[HISS] CsCl-type MnPd, -2% biaxial strain parallel to (110) (remark: not the ground state; doubtful): strain energy per atom = 5.383 meV per atom
[rVV10] W₂Mo₂S₇Se [P3m1, No. 156], +1.5% biaxial strain parallel to (0001): strain energy per atom = 6.589 meV per atom, direction-averaged in-plane stress σip (positive for tension) = 3.639 GPa
[r²SCAN] zinc monoxide [P6₃mc, No. 186], -0.5% biaxial strain parallel to (11-20): strain energy per atom = 0.347 meV per atom, direction-averaged in-plane stress σip (positive for tension) = -0.937 GPa
[WC] TaNO [C2/m], -3% uniaxial strain along [001]: strain energy per atom = 10.38 meV per atom, uniaxial stress (+ tensile, − compressive) = -7.917 GPa
[r²SCAN] Sc4PSe3 [Pm-3m], +2% biaxial strain in the (111) plane: strain energy per atom = 7.559 meV per atom, direction-averaged in-plane stress σip (positive for tension) = 2.976 GPa
[MACE-MPA-0 (machine-learned potential)] Cd₄SSe₂Te [R3m, No. 160], -1% biaxial strain parallel to (10-10): strain energy per atom = 1.137 meV per atom, direction-averaged in-plane stress σip (positive for tension) = -0.594 GPa
[HISS] α′-Ag₃In [Pm-3m, No. 221], +1% [111] uniaxial strain, lateral dimensions fixed (remark: doubtful: the k-mesh, or the interpolation on it, may be too coarse): strain energy per atom = 0.903 meV per atom, uniaxial stress (+ tensile, − compressive) = 1.486 GPa
[PET-OMAD-S (machine-learned potential)] Cd₂Zn₃S₂Se₃ [R3m, No. 160], -2% biaxial strain parallel to (11-20): strain energy per atom = 6.044 meV per atom, direction-averaged in-plane stress σip (positive for tension) = -2.090 GPa
[MACE-MPA-0 (machine-learned potential)] CaSc2ZrO6 [R3], +1.2% shear strain between [11-20] and [0001]: strain energy per atom = 0.376 meV per atom, shearing stress = 0.780 GPa
[SevenNet-0 (machine-learned potential)] antiperovskite tetracobalt nitride, +3% biaxial strain parallel to (111): strain energy per atom = 14.34 meV per atom, direction-averaged in-plane stress σip (positive for tension) = 6.889 GPa
[SevenNet-0 (machine-learned potential)] columbium, (001) in-plane biaxial strain of +2%, no out-of-plane cell relaxation: strain energy per atom = 15.79 meV per atom, direction-averaged in-plane stress σip (positive for tension) = 6.574 GPa
[PBEsol] tetragonal BaO2 [I4/mmm], -3% uniaxial strain along [100], other dimensions held: strain energy per atom = 7.214 meV per atom, uniaxial stress (+ tensile, − compressive) = -4.489 GPa
[GFN1-xTB (tight binding)] Si4GeSn3 [Pmm2], +0.8% biaxial strain in the (010) plane: strain energy per atom = 1.374 meV per atom, direction-averaged in-plane stress σip (positive for tension) = 1.015 GPa
[PBEsol] Sc₂AlN₃ [P-3m1, No. 164], +0.8% biaxial strain parallel to (0001): strain energy per atom = 2.102 meV per atom, direction-averaged in-plane stress σip (positive for tension) = 4.175 GPa
[SevenNet-0 (machine-learned potential)] beta-ErH2 [Fm-3m], -1% biaxial strain in the (110) plane: strain energy per atom = 0.874 meV per atom, direction-averaged in-plane stress σip (positive for tension) = -1.244 GPa
[r²SCAN+D3(BJ)-ATM] Sr2AlAsO6 [Fm-3m], +2% uniaxial strain along [111], other dimensions held: strain energy per atom = 5.423 meV per atom, uniaxial stress (+ tensile, − compressive) = 7.983 GPa
[MS0] SnSi₂Ge₃ [P3m1, No. 156], -1% biaxial strain parallel to (0001): strain energy per atom = 3.254 meV per atom, direction-averaged in-plane stress σip (positive for tension) = -2.013 GPa
[MACE-MPA-0 (machine-learned potential)] ditantalum silicide [P-3m1, No. 164], -2% biaxial strain parallel to (10-10): strain energy per atom = 8.979 meV per atom, direction-averaged in-plane stress σip (positive for tension) = -4.505 GPa
[PBEsol] KTlSeS [Ima2, No. 46], +2.25% [010] uniaxial strain, lateral dimensions fixed: strain energy per atom = 1.564 meV per atom, uniaxial stress (+ tensile, − compressive) = 0.792 GPa
[MACE-MPA-0 (machine-learned potential)] Pb3Sn3SeS5 [Cm], -0.75% biaxial strain in the (100) plane: strain energy per atom = 0.364 meV per atom, direction-averaged in-plane stress σip (positive for tension) = -0.283 GPa
[rVV10] ScSnSbTe₄ [R3m, No. 160], uniaxial strain ε = +1% along [0001]: strain energy per atom = 0.442 meV per atom, uniaxial stress (+ tensile, − compressive) = 0.444 GPa
[WC] KNa₂ZnH₅ [Immm, No. 71], -0.5% biaxial strain parallel to (001): strain energy per atom = 0.145 meV per atom, direction-averaged in-plane stress σip (positive for tension) = -0.363 GPa
[rev-vdW-DF2] lead(IV) fluoride [I4/mmm, No. 139], +0.5% biaxial strain parallel to (001): strain energy per atom = 0.436 meV per atom, direction-averaged in-plane stress σip (positive for tension) = 1.048 GPa
[SevenNet-0 (machine-learned potential)] NbNi₄Ga [C2/m, No. 12], +2% biaxial strain parallel to (010): strain energy per atom = 3.016 meV per atom, direction-averaged in-plane stress σip (positive for tension) = 1.843 GPa